Computed values

OH-terminated monoclinic HfO2(001) (7.6 bridging OH nm⁻²), band of the O-H stretch of weakly hydrogen-bonded OH bonded to two Hf (one mode per cell) at the reacting site before the step O-H* + O-MoO2Cl* → (O)2MoO2* + HCl (earlier: MoO2Cl2 binds at O-H and loses Cl as HCl), 1.1 nm² supercell / PBEsol / d_avg of the bonds involved in the stretching mode 0.979 Å
AlN(10-10) with OH and H coadsorbed one per site on all first-layer Al and N atoms respectively, band of the O-H stretch of weakly hydrogen-bonded OH bonded to Al and Mo (one mode per cell) at the reacting site after the step O-H* + MoO2Cl2 → O-MoO2Cl* + HCl, 0.9 nm² supercell / PBEsol (remark: the product may have lower forms) / d_avg of the bonds involved in the stretching mode 0.981 Å
bare (111)-oriented Ir, band of the Ir-C stretch of CH2 bonded to C and Ir (one mode per cell) at the reacting site before the step ZnEt* → Zn* + Et* (earlier: ZnEt2 dissociates at its bond to Et), 1.0 nm² supercell / r2SCAN+rVV10 / d_avg of the bonds involved in the stretching mode 2.128 Å
bare (111)-oriented Al, band of the C-H stretch of CH bonded to two C and Ru (5 modes per cell) at the reacting site after the step RuCp2 → Ru(C5H5)* + C5H5*, 1.1 nm² supercell / r2SCAN+rVV10 (remark: the product may have lower forms) / d_avg of the bonds involved in the stretching mode 1.081 Å / bond-projected interatomic force constant in Cartesian coordinates 33.8 eV/Å²
otherwise H-terminated Si(110), band of the antisymmetric Ge-H stretch of GeH3 bonded to Ge (2 modes per cell) at the reacting site after the step Ge2H6(g) → Ge2H5* + H* (at two bonded surface atoms (bare Si and bare Si)), 1.3 nm² supercell / rev-vdW-DF2 (remark: the product may have lower forms) / d_avg of the bonds involved in the stretching mode 1.541 Å
β-Si3N4(0001) with 6.0 NH2 and 6.0 NH per nm², band of the free N-H stretch of hydrogen-bonded NH2 bonded to Si (the higher in wavenumber of 2 such; one mode per cell) at the reacting site before the step N-H* + N-Hf(NH2)3* → (N)2Hf(NH2)2* + NH3 (earlier: HfCl4 binds at N-H and loses Cl as HCl, then NH3 replaces the grafted group's Cl with NH2, releasing HCl (three times)), 1.5 nm² cell / r2SCAN+rVV10 / d_avg of the bonds involved in the stretching mode 1.011 Å / bond-projected interatomic force constant in Cartesian coordinates 42.0 eV/Å²
α-cristobalite SiO2(101) with 4.9 single silanols per nm², band of the symmetric C-H stretch of CH3 bonded to Si (3 modes per cell) at the reacting site before the step O-SiMe3* + SiH2(NEt2)2 → O-SiH2(NEt2)* + SiMe3(NEt2) (earlier: SiMe3(NMe2) binds at O-H and loses NMe2 as HNMe2), 1.6 nm² cell / r2SCAN+rVV10 / d_avg of the bonds involved in the stretching mode 1.095 Å / bond-projected interatomic force constant in Cartesian coordinates 30.0 eV/Å²
Ru(0001) covered by a quarter monolayer of hcp-hollow O in a (2×2) structure, band of the symmetric W-F stretch of F bonded to W (one mode per cell) at the reacting site after the step WF6 → WF5* + F*, 1.0 nm² supercell / rev-vdW-DF2 (remark: the product may have lower forms) / d_avg of the bonds involved in the stretching mode 1.847 Å
amorphous InGaZnO4 surface carrying 6.9 × 10¹⁴ OH/cm², band of the Al-O stretch of OH bonded to Al and In (2 modes per cell) at the reacting site before the step O-H* + O-AlMe2* → (O)2AlMe* + CH4 (earlier: AlMe3 monomer binds at O-H and loses Me as CH4), 1.2 nm² supercell / PBEsol (remark: one small patch, and a learned potential made the glass) / d_avg of the bonds involved in the stretching mode 1.865 Å
(2×1)-reconstructed Ge(100) surface with each dimer capped by one OH and one H and all OH on the same side of the row, band of the N-C stretch of CH3 bonded to N (mixed with the C-C stretch of CH3 bonded to C; the lower in wavenumber of 2 such; one mode per cell) at the reacting site after the step O-H* + Hf(NEtMe)4 → O-Hf(NEtMe)3* + HNEtMe, 1.3 nm² supercell / r2SCAN+rVV10 (remark: the product may have lower forms) / d_avg of the bonds involved in the stretching mode 1.453 Å / bond-projected interatomic force constant in Cartesian coordinates 19.2 eV/Å² / assigned motion's contribution to the vibrational band 43 %